First-principles data

With DFT-r2SCAN, we obtain for Ni2IrZn4 [I4/mmm] an interband ε2 at 3 eV of 7.1 and an interband ε2 at 5 eV of 9.3.